Simulation summary

the gas-phase dissociative ionization e⁻ + Mo(NtBu)2(NH2) → Mo(NtBu)(NH2) + NtBu⁺ (rearranged) + 2 e⁻
functional: B2GP-PLYP-D3(BJ)//ωB97X-D3(BJ)
remark: not checked against measurements
thermochemical threshold at 0 K: 11.22 eV

second intermediate in the aqueous cleavage of the Ge-N bond of Ge(OH)3-NHGeH3 (a cluster model of germanium oxynitride) by HF2⁻, 3 further explicit waters, etchant at 1 mol/L, associative path; at this point: adduct
functional: B3LYP-D4/C-PCM
Ge(central)–N(leaving) bond length: 2.066 angstrom

Al(N(CH3)2)2(2,4-pentanedionate) adsorbed on a (110)-oriented CoAl substrate with a mixed Al/Co terminating layer, acac: acetylacetonate
functional: optB88-vdW//rev-vdW-DF2
remark: the same calculation in rev-vdW-DF2 missed its lab check on binding energies
Gibbs adsorption energy within the harmonic approximation at 200 °C and 10 Pa: -0.80 eV
Gibbs adsorption energy within the harmonic approximation at 300 °C and 10 Pa: -0.42 eV
Gibbs adsorption energy within the harmonic approximation at 400 °C and 10 Pa: -0.05 eV

Ge, H_i-Va_Ge, total spin moment of 0 μB in the -1 charge state and 1 μB in the -2 charge state
functional: DD-r2SCAN
remark: the spin is unsure; depends on the cell's size; such values missed their lab check
emission FWHM at 0 K for electron capture in charge state -1: 0.05 eV
free-to-bound emission linewidth at 0 K (hole capture in charge state -2): 0.04 eV

NH2/NH-terminated β-Si3N4(0001) (6.0 NH2 nm⁻², 6.0 NH nm⁻²), band of the antisymmetric N-H stretch of weakly hydrogen-bonded NH2 bonded to Si (4 modes per cell) at the reacting site before the step N-H* + Hf(MeCp)2Me(OMe) → N-Hf(MeCp)2(OMe)* + CH4, in-plane cell area of 1.5 nm²
functional: PBEsol
average bond length for the stretching mode: 1.023 angstrom

gaseous TaO(OiPr)3
functional: PBE0-D3(BJ)
dipole moment: 0.64 D
E_HOMO: -7.97 eV
theoretical HOMO–LUMO gap: 7.73 eV
zero-point correction: 782.4 kJ mol⁻¹
standard-state entropy at 298 K: 595 J/(mol K)
harmonic wavenumber of the strongest infrared band: 1164 cm-1

the reaction CHC* → C2* + H* on Si-terminated NiSi2(111)
functional: rev-vdW-DF2
C-H bond length in the transition state (breaking bond): 1.48 angstrom
modulus of the imaginary harmonic frequency of the transition structure on a rigid slab: 1247 cm-1
Bader charge on the adsorbate in the transition state (net): -1.77 e
ZPE correction to the forward barrier: -0.15 eV

BN (F-43m), interstitial Cl
functional: DD-RSH-CAM
remark: a lower state may be missing; a further charge may be stable; this method missed its lab check
highest thermodynamically stable charge state: 1 e
lower end of the stable charge-state range: -1 e

6-atom rhodium cluster on oxygen-covered Ru(0001) (1/4 monolayer, hcp hollows, 2×2), most stable horizontal arrangement
functional: r2SCAN+rVV10
remark: the slab's magnetism may be an artefact
closest Rh···Rh contact within the cluster: 2.48 angstrom
shortest bond length to surface O: 2.08 angstrom
overall charge state of the cluster from Bader charge analysis: 0.14 e
cluster net spin magnetic moment from Hirshfeld analysis: 1.2 μ_B
cluster adhesion energy referenced to the unrelaxed gas-phase cluster in its supported shape (positive means bound): 14.98 eV

interstitial H at the coincidence interface of C54 TiSi2(001) with bcc Ta(110), one solute atom per 1.18 nm², matched at 6:15 surface cells, rotated by 10.7°, Ta strained by 1.6% and 0.2%, with a the shortest axis and c the longest
functional: r2SCAN
remark: not checked against measurements; an idealized interface, with no sites tried inside the Ta
E_seg at the most stable site, relative to a bulk TiSi2 interstitial site (negative = bound): -0.99 eV

amorphous In-Ga-Zn oxide (In:Ga:Zn = 5:1:3), O atom (bonded to 3 In and 1 Zn; 2.80 Å from the defect) at an O vacancy (charge 0; the missing O was bonded to 3 In and 1 Zn; nearest metals In at 1.7 Å, In at 1.8 Å, In at 2.7 Å, Zn at 2.7 Å and In at 3.6 Å)
functional: r2SCAN
remark: not checked against measurements; a learned potential made the glass; with the core hole its sign may differ
initial-state O 1s core-level binding energy shift relative to the O average in the defect-free film: 0.23 eV
change in the atom's initial-state O 1s binding energy on introducing the defect: 0.11 eV

pristine W(110), inhibitor layer of isopropanol (bound by iPrOH → C3H7O* + ½ H2), A = 1.48 nm² per cell
functional: RPBE//r2SCAN+rVV10
remark: r2SCAN+rVV10 missed its lab check on layers' densities and losses
saturated surface coverage, with filling stopped when sites run out or the energy gain per further molecule is more than 1.3 eV below that of the first: 3.4 molecules per nm²

GaP, O_P defect, charge 0, spin 1/2, about C3v symmetry, nucleus: Ga with 3 P at 2.36 Å, with the most spin
functional: r2SCAN on HSE06 geometries
spin density integrated over the atom's Voronoi cell: 0.377 electrons

free pair of neutral iron and rhodium atoms, energetically lowest electronic state obtained
functional: scalar-relativistic r2SCAN
highest occupied molecular orbital (HOMO) energy at r = 0.25 Å: -1.73 eV
highest occupied molecular orbital (HOMO) energy at r = 0.3 Å: -3.19 eV
highest occupied molecular orbital (HOMO) energy at r = 0.35 Å: -4.18 eV
highest occupied molecular orbital (HOMO) energy at r = 0.4 Å: -4.99 eV
highest occupied molecular orbital (HOMO) energy at r = 0.45 Å: -5.04 eV
highest occupied molecular orbital (HOMO) energy at r = 0.5 Å: -4.76 eV

surface step TiF4* + SiCl3* → TiF3* + SiCl3F* on the silicon-terminated (111) face of C54 TiSi2
functional: rev-vdW-DF2
remark: this method puts whole depositions too far uphill
ΔE_rxn (species adsorbed separately): 0.20 eV

Ni(100) (FM state) with Ti on one Ni site 5.2 Å deep
functional: rev-vdW-DF2
Ti z-coordinate relative to the top atoms of the clean slab (positive towards vacuum): -5.16 angstrom
Ti off-centering distance: 0.03 angstrom
Ti–Ni NN distance: 2.47 angstrom
Bader effective charge of Ti: 1.27 e
change in the slab's magnetic moment: -3.7 μB
Δr_max (host atoms): 0.07 angstrom